According to r2SCAN+rVV10, AgBi₁₅Ge₁₆Te₄₈ [C2] has a cell volume per atom of 34 A^3/atom.
According to r2SCAN meta-GGA, Pb₃GeO₅ [P2₁] has a crystallographic density Dx of 8.28 g/cc and a cohesive energy (E_coh) of 4.42 eV per atom.
At the r2SCAN+rVV10 level, Hf₄BN₃ [R3̄m] shows a bulk modulus B0 of 250 GPa.
At the HSE06 hybrid DFT level, Zn₃In₂F₈ [C2/m] shows a theoretical band gap of 3.5 eV.
At the HSE06 hybrid DFT level, Pr₂NbSbO₈ [I4̄m2] (remark: 4f levels left out) shows a theoretical band gap of 5.1 eV.
At the r2SCANh level, Mg₇Hg₄Zn₄SnS₁₆ [I4̄] shows a theoretical band gap of 0.9 eV.
At the r2SCAN meta-GGA level, a (111) slab of RhGe₃₂Si₃₁ [P4̄3m] shows a surface energy of 1.4 J/m².
According to the study of adsorption in HSE06 (starting from r2SCAN's structures), a (001) slab of AlTaO₃ [C2/m] has an energy of hydrogen adsorption with the Heyd–Scuseria–Ernzerhof (HSE06) functional of -1.03 eV.